We ran r2SCAN on a single Ta vacancy in amorphous Ta75Si25 (averaged over sites) (remark: not checked against measurements; a learned potential made the glass; sites were chosen for an easy hop of the host's atom) and found that its barrier for a neighbouring Ta atom to hop in is 0.48 eV.